Formula & Symmetry & Functional & Superconducting transition temperature for μ* = 0.10 [K] & Superconducting transition temperature for μ* = 0.16 [K] \\
\hline
cubic GeTa & P213, #198 & DFT-r2SCAN & 0.20 & 0.00 \\
tetragonal RhTa8 & I4/mmm, #139 & PBEsol+SOC & 1.3 & 0.32 \\